Simulation summary

| Compound | Case | Method | Remark | ¹⁷O NMR quadrupolar coupling parameter C_Q [MHz] | EFG asymmetry parameter η |
|---|---|---|---|---|---|
| amorphous InGaZnO4 (cooled at 3 K/ps) | O atom (bonded to 1 Ga and 3 Zn; 2.63 Å from the defect) at interstitial H (charge -1; as H on metal; nearest metals Ga at 1.6 Å, Zn at 2.0 Å, Ga at 2.7 Å, Ga at 2.8 Å and Zn at 3.0 Å) | DFT-r2SCAN | such values missed their lab check; a learned potential made the glass; usually not the lowest form at this charge | 2.64 | 0.68 |